We ran r2SCAN+rVV10 on Ni2/Cu(100) (lowest-lying isomer found, unreacted with the support) (remark: this method missed its lab check) and found that its −E_form per atom of the adsorbed cluster, relative to isolated adatoms (positive = stable) is 0.31 eV, its energy to remove one atom from the cluster as an isolated adatom is 0.62 eV, its per-atom energy with the bulk metal as zero is 1.11 eV and its E_b = (E_slab + n E_atom − E_cluster/slab)/n is 3.73 eV.
We ran r2SCAN on r2SCAN+rVV10 geometries on a surface Si atom (bonded to 3 O, and to Si of the adsorbate; 1.5 Å below the adsorbate-free surface's top heavy atom) beside reacted SiF2 (inserted into a surface Si-O bond) on a-SiO2 (4.1 OH/nm²) (adsorbed at a surface density of 0.69 × 10¹⁴ per cm²) (remark: one small patch, and a learned potential made the glass; the surface is metastable, as it has a lower form; other products may be lower) and found that its ground-state partial charge on Si from Bader analysis is 2.54 e and its q_Bader(Si) with the core hole (hole charge included) is 2.15 e.
We ran CCSD(T)//ωB97X-D3(BJ) on the gas-phase ion-pair formation e⁻ + GeMe(OH)3 → GeMe(OH)2⁺ + OH⁻ + e⁻ (remark: not checked against measurements) and found that its 0 K thermochemical limit for the reaction is 9.81 eV.
We ran RPBE on rescaled r2SCAN geometries on a free-standing 1.78 nm thick (110) film of Mo [Im-3m] (8 atomic layers, with 7.1 F atoms/nm² adsorbed in an ordered layer on the top face) (remark: not checked against measurements) and found that its surface binding energy per adsorbed F atom with respect to ½ F2 (negative if favourable, not ZPE-corrected) is -3.79 eV.